{"compound": "Li₂SrSiO₄", "space_group": "I4̄2m, tetragonal", "method": "SCAN", "formation energy [eV/atom]": -2.97}
{"compound": "MgHg₃S₃Se", "space_group": "R3m, rhombohedral", "method": "PET-OMAD-S (machine-learned potential)", "c44 [GPa]": 13.32, "Poisson's ratio νH in the Hill approximation": 0.375, "longitudinal sound velocity vl (polycrystalline) [km s⁻¹]": 3.378, "shear sound speed (polycrystalline) [km s⁻¹]": 1.512, "Debye temperature (elastic) [K]": 172.7}
{"compound": "ScZn2", "space_group": "P6/mmm", "method": "SevenNet-0 (machine-learned potential)", "Debye temperature (elastic) [K]": 273.3}
{"compound": "SrSc₂HfO₆", "space_group": "R3̄, rhombohedral", "method": "DFT-r2SCAN", "static relative permittivity": 14.4}